DFT results

We ran r²SCAN on an O atom (bonded to 1 In and 2 Ga; 3.45 Å from the defect) at interstitial H (charge +1; as a hydroxyl; nearest metals Zn at 2.6 Å, In at 2.6 Å, In at 2.7 Å, Ga at 3.4 Å and Ga at 3.4 Å) in a-InGaZnO4 (cooling rate 270 K/ps) (remark: such values missed their lab check; a learned potential made the glass) and found that its nuclear quadrupole coupling constant C_Q of ¹⁷O is 4.93 MHz and its η (EFG) is 0.60.